When the Σ11 (441)/(-2-25)[1-10] asymmetric tilt grain boundary in rock-salt MgO is calculated with r2SCAN meta-GGA (remark: from thin grains and few k-points, so it can be tenths of an eV off; the two grains' band edges are offset, which narrows the gap), the topmost occupied level with respect to the bulk VBM is 0.41 eV and the energy of the lowest empty state relative to the bulk conduction-band edge is -1.47 eV.
We ran optB88-vdW//rev-vdW-DF2 on the reaction Zn(C2H5)(hfac)* → Zn(C2H5)* + hfac* on Ru(0001) (hfac: hexafluoroacetylacetonate) (remark: this method puts whole depositions too far uphill) and found that its surface reaction energy ΔE, each adsorbate in its own cell is 0.00 eV.
We ran r²SCAN+rVV10//rev-vdW-DF2 on CoCl adsorbed on the Co/Si-terminated CoSi2(110) surface (remark: the same calculation in rev-vdW-DF2 missed its lab check) and found that its formation energy relative to Co(s), HCl(g) and H2(g) is -1.79 eV.
We ran r²SCAN+rVV10 on wurtzite-type ZnO with Mg substituting 50% of the cations in c-axis-oriented columns (stress-free, Zn24Mg24O48 cell) and found that its calculated density is 4.311 g/cc, its effective polar phonon frequency perpendicular to c is 464 cm⁻¹ and its effective polar phonon frequency along the c axis is 422 cm⁻¹.